Simulation summary

formula	symmetry	case	theory	result
tetragonal SrMg2PtGe	I4mm	silver-on-magnesium substitution, 1 in every 10 substituted	PBEsol	density of states within about 0.4 eV of the Fermi energy 0.487 states/eV per atom
tetragonal Y2Pt4Al3Ge	P-4m2	neutral vacant aluminum site (4-fold site), 30 atoms per supercell	PBEsol	density of states within about 0.4 eV of the Fermi energy 0.505 states/eV per atom
orthorhombic PdAgO3	Cmmm	nitrogen-on-oxygen substitution (3-fold site), 1 in every 18 substituted	HSE06	energy of substitution 2.72 eV
monoclinic MgAs2P2	P2_1/c	-	r2SCAN+rVV10	strong-absorption onset (α = 10 μm⁻¹) 2.124 eV; power reflection coefficient at 589 nm 34.13 %; n at 589 nm 3.750; imaginary refractive index (589 nm) 0.457; n at 193 nm 1.873; imaginary refractive index (193 nm) 2.650